First-principles data

1. gaseous TaF4(OiPr)⁺, doublet, cation of: tetrafluoro(isopropoxo)tantalum: ωB97X-D3(BJ) highest F Hirshfeld spin population 0.01, Hirshfeld spin population of the OiPr group 0.96
2. Li2Tl (Cmcm), r2SCAN structure, axes a < c < b: PBEsol + Boltzmann transport with a constant mean free path (remark: the same calculation in r2SCAN missed its lab check) apparent Hall density at T = 295 K based on the magnitude of the average R_H 3.50 ×10²² cm⁻³, Hall mobility per nanometre of carrier mean free path (T = 295 K) 1.24 cm²/(V s)
3. transition state of the gas-phase ligand exchange Ti(N(CH3)2)4 + SiH2Cl2 → Ti(N(CH3)2)3Cl + SiH2ClN(CH3)2, singlet path: ωB97X-D3(BJ) absolute frequency of the imaginary mode 44 1/cm, Σq_Hirshfeld (atoms of reactant 1) 0.40 e
4. amorphous Ga-Zn oxide (Ga:Zn = 1:5), Zn atom (bonded to 4 O; to 3 O without the defect; 3.63 Å from the defect) at an O vacancy holding one H (charge -1; as H on metal; the missing O was bonded to 4 Zn; nearest metals Zn at 1.8 Å, Zn at 1.8 Å, Zn at 2.2 Å, Zn at 2.7 Å and Zn at 3.3 Å): r2SCAN (remark: not checked against measurements; a learned potential made the glass; metals trap two of the electrons, and in HSE06 such forms are almost never as stable as charge +1; without the cell's charged background, about 0.2 eV higher per unit of positive charge; with the core hole its sign may differ) Zn 1s binding energy shift in the initial-state approximation, relative to the Zn mean in the pristine film 0.06 eV, initial-state Zn 1s core-level binding energy shift relative to the same atom in the defect-free structure -0.49 eV